First-principles data

Within HSE06, Hg$_{2}$Zn$_{3}$SSe$_{4}$ (R3m) (+3.6% biaxial strain in the (11-20) plane) is found to have a calculated lowest direct bandgap of 0.490 eV, a strain energy E$_{s}$ of 20.57 meV/atom and a mean in-plane normal stress in the tension-positive convention of 3.616 GPa.
Within HSE06, Ca$_{3}$BSbO$_{3}$ (P6$_{3}$/mmc) is found to have a calculated energy gap of 2.9 eV.